Computed values

r2SCAN+rVV10 gives tricarbonyl(trimethylenemethane)ruthenium adsorbed on a full inhibitor layer of aniline (bound by aniline → aniline*; 1.3 per nm²) on clean Ir(111) (lateral cell area: 1.59 nm²) a shortest distance from the molecule's C to the surface's Ir of 2.15 Å, a height of the precursor's Ru above the undisturbed layer's top heavy atom of 2.4 Å and a net Bader charge of the adsorbed molecule of -0.47 e.